Compound, System, Functional, Lowest Wiberg index of any iridium–chlorine bond, Greatest Wiberg index W(Ir–Cl)
[IrCl₆]2- in aqueous media, "octahedral, one unpaired electron", ωB97M-V/SMD//B3LYP-D4 with no outer waters, 0.53, 0.54